Mo$_2$Zn$_3$Ga(11$\bar{2}$2) surface [P6$_3$/mmc, #194]; r²SCAN; surface energy 1.77 J/m2
TlPb$_2$LaSnSe$_5$ [R3m, #160]; r²SCAN; density 6.89 g/cm³; energy above competing phases 24 meV/atom; cohesive energy 3.76 eV/atom